Simulation summary

Formula	Symmetry	experiment	Functional	Result
monoclinic Ti2MnO5	C2/c	-	r²SCAN+U shifted to the HSE06 gap	index of refraction at 589 nm almost perpendicular to the ab-plane 2.41; real part of the refractive index for E ∥ b at 589 nm 2.46; refractive index n at 3° from [100] (λ = 589 nm) 2.54
HfSn(BO3)2	R-3	-	r²SCAN shifted to the HSE06 gap	real part of the refractive index at 589 nm with the electric field perpendicular to c 2.07; n_c(589 nm) 1.99
monoclinic Ag2HfB2O6	C2/m	-	r²SCAN shifted to the HSE06 gap	principal index of refraction at λ = 589 nm with vibration direction 23° from c 1.89; real part of the refractive index for E ∥ b at 589 nm 1.96; refractive index n at 11° from [100] (λ = 589 nm) 1.99
orthorhombic CuBi3SrS6	Pmc2_1	-	r²SCAN shifted to the HSE06 gap	index of refraction for a-polarized light (589 nm) 3.58; real part of the refractive index for E ∥ b at 589 nm 3.87; n_c(589 nm) 3.42
orthorhombic K2RbH3	Immm	-	r²SCAN shifted to the HSE06 gap	index of refraction for a-polarized light (589 nm) 1.63; real part of the refractive index for E ∥ b at 589 nm 1.64; n_c(589 nm) 1.63
rhombohedral In2MnZnO6	R3	-	r²SCAN+U shifted to the HSE06 gap	real part of the refractive index at 589 nm with the electric field perpendicular to c 2.36; n_c(589 nm) 2.32
AmOS	Cmce	-	r²SCAN shifted to the HSE06 gap	index of refraction for a-polarized light (589 nm) 3.68; real part of the refractive index for E ∥ b at 589 nm 3.32; n_c(589 nm) 3.67
monoclinic MnCoNaCl6	C2/c	-	r²SCAN+U shifted to the HSE06 gap	refractive index n at 33° from [100] (λ = 589 nm) 1.73; principal index of refraction at λ = 589 nm with vibration direction 35° from c 2.10; real part of the refractive index for E ∥ b at 589 nm 2.29
GeS2	P42/nmc	GeS2 (amorphous): refractive index = 2.2 (at 589 nm)	r²SCAN+rVV10 shifted to the HSE06 gap	real part of the refractive index at 589 nm with the electric field perpendicular to c 2.54; n_c(589 nm) 2.55
triclinic Fe21O23	P1	-	r²SCAN+U shifted to the HSE06 gap	principal index of refraction at λ = 589 nm with vibration direction 34° from c 2.34; RI at 589 nm (vibration direction 27° from b) 2.36; refractive index n at 56° from [100] (λ = 589 nm) 2.53
orthorhombic OsSr2CsO5	Immm	-	r²SCAN shifted to the HSE06 gap	index of refraction for a-polarized light (589 nm) 2.70; real part of the refractive index for E ∥ b at 589 nm 2.13; n_c(589 nm) 2.21
rhombohedral ZrAc3K3S8	R-3m	-	r²SCAN+rVV10 shifted to the HSE06 gap	real part of the refractive index at 589 nm with the electric field perpendicular to c 2.33; n_c(589 nm) 2.13
monoclinic WAmSrNaO6	Cm	-	r²SCAN shifted to the HSE06 gap	real part of the refractive index for E ∥ b at 589 nm 2.03; principal index of refraction at λ = 589 nm with vibration direction 5° from c 2.04; index of refraction at 589 nm approximately perpendicular to the bc-plane 2.08
MnVO3	P-1	-	r²SCAN+U shifted to the HSE06 gap	refractive index n at 58° from [100] (λ = 589 nm) 2.42; RI at 589 nm (vibration direction 26° from b) 2.50; refractive index n at 32° from [100] (λ = 589 nm) 2.88
monoclinic Cr3Na2Cl8	C2/m	-	r²SCAN+U+rVV10 shifted to the HSE06 gap	principal index of refraction at λ = 589 nm with vibration direction 40° from c 1.70; refractive index n at 25° from [100] (λ = 589 nm) 1.75; real part of the refractive index for E ∥ b at 589 nm 1.77
triclinic Fe4As5O13	P-1	-	r²SCAN+U shifted to the HSE06 gap	refractive index n at 26° from [100] (λ = 589 nm) 2.20; principal index of refraction at λ = 589 nm with vibration direction 36° from c 2.24; RI at 589 nm (vibration direction 49° from b) 2.27